Calculated properties

GGA-PBEsol gives a single Mo adatom on bare monoclinic ZrO2(-111) (unreacted with the surface) (remark: the same calculation in r2SCAN+rVV10 missed its lab check; rests on an intact structure that is metastable against reacting with the surface) an energy required to remove the adatom from the surface to vacuum as a free atom of 2.15 eV. r2SCAN on HSE06 geometries gives a N dopant on an O site adjacent to an Ag dopant on a Zn site in ZnO (charge +1, spin 1/2, about Cs symmetry, nucleus: O with 4 Zn at 1.93 to 2.03 Å, 4.8 Å from the atom with the most spin) (remark: this charge is never the stable one; the ground state is unsure) a ¹⁷O quadrupole coupling constant of -1.55 MHz and a net unpaired spin inside the atomic Voronoi polyhedron of -0.017 electrons. harmonic transition-state theory on optB88-vdW//rev-vdW-DF2 predicts that the reaction H2* → 2 H* on Si-terminated NiSi2(111) precovered with 9.5 Cl per nm² (1.15 nm² cell) (remark: the same calculation in rev-vdW-DF2 missed its lab check on clean surfaces' barriers; the surface itself rearranges; DFT didn't follow the whole path) has a log10 of the forward rate coefficient in s⁻¹ at 200 °C of -1.3, a log10 of the forward rate coefficient in s⁻¹ at 300 °C of 0.6, a log10 of the forward rate coefficient in s⁻¹ at 400 °C of 1.9, a log10 of the reverse rate constant in s⁻¹ at 300 °C, per site at unit coverages of 3.1 and a log10 of the reactive sticking probability at 300 °C, assuming no blocking by the layer of -11.0. r2SCAN+rVV10//rev-vdW-DF2 gives Si2H6* → SiH3SiH2* + H* on Ni/Si-terminated NiSi(111) with 2.6 preadsorbed PF3 per nm² (in-plane cell area 1.16 nm²) (remark: the same calculation in rev-vdW-DF2 missed its lab check on clean surfaces' barriers; the layer rearranges into a higher form than its reference, and a lower one may exist) an E_TS − E_IS, with the adsorbed reactant as initial state of 0.20 eV and a reverse reaction barrier with respect to separately adsorbed products of 1.73 eV. r2SCAN with semicore states gives an In atom (bonded to 5 O at 2.03 to 2.35 Å) (the higher in coupling of 2 such) in non-crystalline In–Ga–Zn oxide with [In]:[Ga]:[Zn] = 3:1:1 (melt-quench model no. 7, without defects) (remark: such values missed their lab check, which had only other elements; a learned potential made the glass) a ¹¹⁵In quadrupolar coupling constant C_Q of 288 MHz. r2SCAN ΔSCF on r2SCAN+rVV10 geometries predicts that a Cl atom (in Cl3Si; bonded to Si; one of 2 alike) of the adsorbed product of the step Si2Cl6 → SiCl3* + SiCl3* (SiCl3 = trichlorosilyl) on clean TiN(100) (coverage = 0.86/nm2) (remark: not checked against measurements; the product may have lower forms) has a Cl 2p3/2 BE shift, initial-state part (adsorbate-free surface WF added, reference: Cl bonded to Si in gas-phase Si2Cl6) of -2.10 eV. PBEsol on r2SCAN geometries gives K diffusion via vacancies in W2C (space group P-31m) (substitutional on the W site, paired with a W vacancy, chemical potentials limited by the elemental phases or spontaneous vacancy formation, competing compounds neglected) (remark: the same calculation in r2SCAN missed its lab check; diffusion in real samples may be far faster) an activation energy of diffusion with equilibrium vacancies, W-rich of 4.72 eV and an activation energy of diffusion with equilibrium vacancies, C-rich of 4.61 eV. r2SCAN+rVV10 with HSE06 band edges predicts that Mn on Sb's site in BiSbTe3 (space group P2/m) (an ordered alloy, with the pure elements as reservoirs) (remark: an unsure finite-size correction; not checked against measurements) has a midgap formation energy of -0.82 eV and an equilibrium charge state for a mid-gap Fermi level of -1 e. harmonic transition-state theory on optB88-vdW//rev-vdW-DF2 gives the reaction CH3CH2OH* → CH3CH2O* + H* on Rh(111) precovered with 1.3 hfac per nm² (1.57 nm² cell, hfac: hexafluoroacetylacetonate) (remark: the same calculation in rev-vdW-DF2 missed its lab check on clean surfaces' barriers; any barrier to entering the layer is left out) a log10 of the reactive sticking probability at 300 °C, assuming no blocking by the layer of -1.4. RPBE//rev-vdW-DF2 predicts that the reaction CH2C(O)CHC(CH)O* → CH2C(O)CHCO* + CH* on Pt(111) has an E_TS − E_IS, with the adsorbed reactant as initial state of 0.93 eV. LAK on r2SCAN geometries predicts that a Ga atom (bonded to 4 O; to 5 O without the defect; 3.76 Å from the defect) at an O vacancy holding two H (charge 0; as two H on metals; the missing O was bonded to 3 Ga; nearest metals Ga at 1.7 Å, Ga at 1.9 Å, Ga at 2.0 Å, Ga at 3.2 Å and Zn at 3.2 Å) in amorphous gallium-zinc oxide (5:1 Ga:Zn) (remark: such values missed their lab check; a learned potential made the glass; includes a lasting rearrangement of the glass) has a C_Q (e²qQ/h) of ⁷¹Ga of 13.3 MHz. HSE06 predicts that a La dopant on a Ga site in α-Ga2O3 (neutral, La relaxed off-center) has a smallest eigenvalue of the on-site force-constant matrix of La of 11.5 eV/Å², an on-site force constant of La along the intermediate principal axis of 27.0 eV/Å² and an on-site force constant of La along the stiffest direction of 27.0 eV/Å².